First-principles data

Crystal & System & Theory & Remark & Free-surface minus interface segregation energy per solute atom (Rice-Wang, negative = embrittling), with the solute on the Ti fracture surface [eV] \\
\hline
Si substituting for Al at the coincidence interface of Al-terminated θ-CuAl2(001) with Ti(0001) & solute coverage 1 atom per 1.08 nm², 3:15 coincidence cell, 15° rotation, Ti strained 0.1% and -3.6% & GGA-PBEsol & the same calculation in r2SCAN missed its lab check; an idealized interface, with no sites tried inside the Ti; the partner has distorted; may depend strongly on the coverage; the interface was relaxed in a higher electronic state; the fracture surfaces are metastable; the conductor would break within itself first & 0.33 \\